Sr₃Ni₄Al₂ [C2/m] by DFT (r2SCAN) => elastic constant (C11) 83.7 GPa, elastic constant (C12) 27.6 GPa, elastic constant (C13) 28.6 GPa, elastic constant (C22) 110 GPa, elastic constant (C23) 33.0 GPa, elastic constant (C33) 65.3 GPa
LaGe₅ [Immm] by DFT (r2SCAN) => elastic constant (C11) 127 GPa, elastic constant (C12) 38.6 GPa, elastic constant (C13) 55.0 GPa, elastic constant (C22) 177 GPa, elastic constant (C23) 34.3 GPa, elastic constant (C33) 112 GPa
La₃TaO₇ [Cmmm] by DFT (r2SCAN) => elastic constant (C44) 97.3 GPa, elastic constant (C55) 70.0 GPa, elastic constant (C66) 58.2 GPa
Mn(SO₄)₂ [R3] by r2SCAN+U => elastic constant (C11) 90.8 GPa, elastic constant (C12) 26.4 GPa, elastic constant (C13) 39.6 GPa, elastic constant (C33) 87.7 GPa, elastic constant (C44) 41.1 GPa, elastic constant (C14) -6.6 GPa
Ba₃Sc₄O₉ [R-3m] by DFT (r2SCAN) => elastic constant (C11) 249 GPa, elastic constant (C12) 81.9 GPa, elastic constant (C13) 59.1 GPa, elastic constant (C33) 282 GPa, elastic constant (C44) 44.1 GPa, elastic constant (C14) -8.3 GPa
tolovkite (IrSbS) [P2₁3] by DFT (r2SCAN) => elastic constant (C11) 316 GPa, elastic constant (C12) 68.9 GPa, elastic constant (C44) 82.5 GPa
fergusonite SmNbO₄ by DFT (r2SCAN) => elastic constant (C46) 3.1 GPa
BaInO₃ [Pm-3m] by DFT (r2SCAN) => elastic constant (C11) 220 GPa, elastic constant (C12) 66.5 GPa, elastic constant (C44) 32.2 GPa